With hybrid DFT (HSE06), we obtain for a neutral V-on-Ta antisite in Ta2VW3 in P4/mmm (24-atom cell, from the pure elements) (remark: doubtful: it includes the strain energy of another functional's geometry) an E_f of 0.28 eV.